Computed values

When Cl_O (site 2 of 4) in Ta2YLaO8 (P2) (substituted fraction x = 1/16) is calculated with GGA-PBE, the lattice parameter a is 5.294 angstrom, the b-axis lattice constant is 5.864 angstrom, the c is 5.455 angstrom, the average distance from the dopant site to its nearest neighbor is 2.419 angstrom and the relative change in mean atomic volume is 5.090 %.

When MoWS4 (C2/m) is calculated with PBE+D3(BJ), the lattice parameter a is 24.80 angstrom, the b-axis lattice constant is 3.152 angstrom, the c is 5.459 angstrom, the mass density is 6.510 g/cm^3, the average nearest-neighbour interatomic distance is 2.401 angstrom and the ∠(a, c) of the conventional cell is 102.7 degrees.

When Sn_In in Al2GaInN4 (R3m) (substituted fraction x = 1/4) is calculated with GGA-PBE, the lattice parameter a is 3.244 angstrom, the c is 32.30 angstrom, the avg. dopant–NN distance (4 neighbors) is 2.105 angstrom and the relative change in mean atomic volume is 0.430 %.

We ran PBE+D3(BJ) on Cl substituting for S (next to 3 W) in TaWS4 (P-6m2) (1 in 16) and found that its lattice parameter a is 3.224 angstrom, its c is 11.90 angstrom, its avg. dopant–NN distance (3 neighbors) is 2.485 angstrom and its relative change in mean atomic volume is -1.329 %.

When In_Al in TlAlS2 (P63/mmc) (substituted fraction x = 1/8) is calculated with r²SCAN, the lattice parameter a is 3.615 angstrom, the c is 14.97 angstrom, the avg. dopant–NN distance (6 neighbors) is 2.580 angstrom and the relative change in mean atomic volume is 2.219 %.

When Br_Se (next to 3 Ti) in TiHfSe4 (P-3m1) (substituted fraction x = 1/16) is calculated with r²SCAN+D3(BJ), the lattice parameter a is 3.657 angstrom, the c is 12.26 angstrom, the avg. dopant–NN distance (3 neighbors) is 2.705 angstrom and the relative change in mean atomic volume is 0.715 %.

We ran GGA-PBE on Al2In3P3As2 (R3m) and found that its lattice parameter a is 4.145 angstrom, its c is 50.92 angstrom, its mass density is 4.216 g/cm^3, its average nearest-neighbour interatomic distance is 2.505 angstrom and its minimum distance between any two atoms is 2.374 angstrom.

When N substituting for O (site 8 of 10) in Ta3NbO10 (Pm) (10% N) is calculated with GGA-PBE, the lattice parameter a is 3.912 angstrom, the b-axis lattice constant is 3.859 angstrom, the c is 13.26 angstrom, the avg. dopant–NN distance (2 neighbors) is 1.945 angstrom and the relative change in mean atomic volume is 0.735 %.

When P_Te in 2H-tungsten telluride (substituted fraction x = 1/16) is calculated with rev-vdW-DF2, the lattice parameter a is 3.523 angstrom, the c is 13.93 angstrom, the avg. dopant–NN distance (3 neighbors) is 2.421 angstrom and the relative change in mean atomic volume is -1.931 %.

When Sn_Ga in Al2GaN3 (P63mc) (substituted fraction x = 1/8) is calculated with GGA-PBE, the lattice parameter a is 3.174 angstrom, the c is 15.45 angstrom, the avg. dopant–NN distance (4 neighbors) is 2.119 angstrom and the relative change in mean atomic volume is 2.037 %.

When Hg3Te2Br2 (I213) is measured, a = 9.53 Å (cubic). When Hg3Te2Br2 (I213) is calculated with GGA-PBEsol, the lattice parameter a is 9.589 angstrom.

We ran GGA-PBEsol on a (001) film of SrSi2 (about 8 Å thick) and found that its lattice parameter a is 9.167 angstrom, its b-axis lattice constant is 9.167 angstrom, its average nearest-neighbour interatomic distance is 2.629 angstrom and its thickness d from the bottommost to the topmost atom is 6.977 angstrom.

When Ga_Si in Si2N2O (disilicon dinitride oxide) (Cmc21) (substituted fraction x = 1/12) is calculated with GGA-PBEsol, the lattice parameter a is 9.018 angstrom, the b-axis lattice constant is 5.550 angstrom, the c is 4.915 angstrom, the avg. dopant–NN distance (4 neighbors) is 1.864 angstrom and the relative change in mean atomic volume is 2.476 %.

We ran GGA-PBE on Cd_In in InSc3N4 (P4/mmm) (substituted fraction x = 1/4) and found that its lattice parameter a is 3.212 angstrom, its c is 9.256 angstrom, its avg. dopant–NN distance (6 neighbors) is 2.366 angstrom and its relative change in mean atomic volume is 0.310 %.

We ran GGA-PBE on Bi_As (next to 4 Ga) in AlGa2As3 (P3m1) (substituted fraction x = 1/12) and found that its lattice parameter a is 4.104 angstrom, its c is 10.03 angstrom, its avg. dopant–NN distance (4 neighbors) is 2.668 angstrom and its relative change in mean atomic volume is 2.950 %.

When Si_Ga (site 2 of 2) in AlGa2N3 (R3) (substituted fraction x = 1/16) is calculated with GGA-PBE, the lattice parameter a is 5.516 angstrom, the c is 15.56 angstrom, the avg. dopant–NN distance (4 neighbors) is 1.804 angstrom and the relative change in mean atomic volume is 0.063 %.